- (0001) surface of ruthenium with all fcc hollow sites occupied by hydrogen atoms, reaction HfCl4 → HfCl3* + Cl*, in-plane cell area 1.01 nm²: r2SCAN+rVV10 Bader partial charge on the reacting Ru atom in the transition-state structure 0.24 e, Bader partial charge on the reacting Hf atom in the transition-state structure 2.30 e, Bader partial charge on the reacting Cl atom in the transition-state structure -0.51 e